DSH predicts that ZrRuTe (space group F-43m) (+2.4% uniaxial strain along [111], other dimensions held) has a calculated bandgap energy of 1.29 eV.
GW (G0W0 from r2SCAN) predicts that KSnFI2 (space group No. 11) has a calculated bandgap energy of 4.06 eV.
r2SCAN+D4 predicts that BaSb2O4 (space group No. 166) has a hole effective mass (harmonic mean over directions) of 1.548 m₀.
HSE06 predicts that Cu2GaBS4 (space group I-4) (+3% uniaxial strain along [100]) has a calculated bandgap energy of 3.00 eV.